First-principles data

Formula  Space group  Case  Functional  Remark  Ideal work of separation W_sep to create two unrelaxed surfaces [J/m2]
magnesium aluminium oxide  Fd-3m, #227  cleavage fracture on (111) planes, spinel, cleaved between planes separated by 0.58 Å, Mg-terminated on one side and Al-terminated on the other  r2SCAN+rVV10 on r2SCAN geometries  not checked against measurements; may depend on the slab's thickness  7.33